Calculated properties

Formula & Space group & System & Theory & Remark & Surface energy [J/m2] \\
\hline
Zn2NBr & Pna21 & (100) surface plane, d_slab = 15.5 Å & HISS+SOC & doubtful: it includes the strain energy of another functional's geometry & 0.71 \\